First-principles data

Compound  Space group  Case  Method  Remark  Principal ¹⁷⁷Hf hyperfine value (smallest in size) [MHz]  Principal ¹⁷⁷Hf hyperfine value (middle in size) [MHz]  Principal ¹⁷⁷Hf hyperfine value (largest in size) [MHz]
baddeleyite-type HfO2  -  Al_Hf–F_O complex, charge +1, spin 1/2, on the O site with 3 Hf at a mean 2.08 Å, about C1 symmetry, nucleus: Hf with 7 O at 2.02 to 2.28 Å, 2.12 Å from the atom with the most spin  HSE06  a lower, rearranged state exists; the isotropic part lacks core polarization  -21.0  -22.1  -24.0
HfZrO4  Pc  point defect Si_Hf, polar orthorhombic phase, Hf and Zr in alternate (001) planes, charge +1, spin 1/2, about C1 symmetry, nucleus: Hf with 7 O at 2.04 to 2.22 Å, 2.04 Å from the atom with the most spin  HSE06  the isotropic part lacks core polarization  -25.5  -26.9  -27.6
zircon-type HfSiO4  -  N_O–v_O complex, charge 0, spin 1/2, about Cs symmetry, nucleus: Hf with 7 O at 2.04 to 2.23 Å, 3.71 Å from the atom with the most spin  HSE06  this charge is never the stable one; the isotropic part lacks core polarization  38.6  40.9  57.5